Simulation summary

With SevenNet-0 (machine-learned potential), we obtain for Ca2RuH6 (Fm-3m, No. 225) a formation energy of -0.65 eV atom⁻¹.

With BEEF-vdW, we obtain for Sc6Sn2N (Fm-3m) a formation energy of -0.79 eV atom⁻¹.

Calculations on SrMgPtGa2 (Imm2, No. 44) with TM (remark: doubtful: it includes the strain energy of another functional's geometry) yield a formation energy of -0.57 eV atom⁻¹.

With LDA, we obtain for TiTaW4 (Cmmm, No. 65) (remark: doubtful: it includes the strain energy of another functional's geometry) a formation energy of -0.09 eV atom⁻¹.

With AM05, we obtain for Sr2AgGa (P4/mmm, No. 123) (remark: doubtful: it includes the strain energy of another functional's geometry) a formation energy of -0.31 eV atom⁻¹.

Calculations on SrPb4Se5 (Immm, No. 71) with PET-OMat-S (machine-learned potential) yield a formation energy of -0.86 eV atom⁻¹.

Calculations on TiRe3Pd10Cu2 (Pmmm, No. 47) with SevenNet-l3i5 (machine-learned potential) yield a formation energy of 0.12 eV atom⁻¹.

With r²SCAN+SOC, we obtain for CaHf4Zn5 (P4/mmm, No. 123) (remark: doubtful: it includes the strain energy of another functional's geometry) a formation energy of -0.21 eV atom⁻¹.

Calculations on Ga2Al2B2AsP5 (C2, No. 5) with PET-OMAD-S (machine-learned potential) yield a formation energy of -0.24 eV atom⁻¹.

Calculations on Ti4Ni2P3 (Amm2) with GGA-PBEsol yield a formation energy of -1.17 eV atom⁻¹.

With rVV10, we obtain for Mo3S5Te (Cm, No. 8) a formation energy of -0.82 eV atom⁻¹.

With GGA-PBEsol, we obtain for LiScPdGe (F-43m, No. 216) a formation energy of -0.81 eV atom⁻¹.

With r²SCAN+SOC, we obtain for Sc5Ru4Rh (P4/mmm, No. 123) (remark: doubtful: it includes the strain energy of another functional's geometry) a formation energy of -0.69 eV atom⁻¹.

Calculations on AlB3N2P2 (Cm, No. 8) with LDA (remark: doubtful: it includes the strain energy of another functional's geometry) yield a formation energy of -0.41 eV atom⁻¹.

With PET-OMat-S (machine-learned potential), we obtain for TiSnS4 (Imma, No. 74) a formation energy of -0.77 eV atom⁻¹.

Calculations on Mg2LaY2 (Cmcm) with r²SCAN yield a formation energy of -0.08 eV atom⁻¹.

With GGA-PBEsol, we obtain for MgYCo3Cu (R3m, No. 160) a formation energy of -0.15 eV atom⁻¹.

With PET-MAD-S 1.6 (machine-learned potential), we obtain for FrCdI3 (C2/m, No. 12) a formation energy of -1.29 eV atom⁻¹.

Calculations on Ba2RhNi2 (R-3m, No. 166) with r²SCAN yield a formation energy of -0.12 eV atom⁻¹.

With optB88-vdW, we obtain for Ti2NbSi2 (P4/mbm) a formation energy of -0.69 eV atom⁻¹.

With HSE06, we obtain for Cu2CdSiSe2Te2 (Fmm2) a formation energy of -0.40 eV atom⁻¹.

With r²SCAN, we obtain for PtAl3 (Pnma, No. 62) a formation energy of -0.70 eV atom⁻¹.

Calculations on Mo5S7SeTe2 (Cm, No. 8) with r²SCAN+rVV10+SOC (remark: doubtful: it includes the strain energy of another functional's geometry) yield a formation energy of -0.87 eV atom⁻¹.

Calculations on Mg3RhAl3Si2 (P-62m) with r²SCAN+SOC (remark: doubtful: it includes the strain energy of another functional's geometry) yield a formation energy of -0.36 eV atom⁻¹.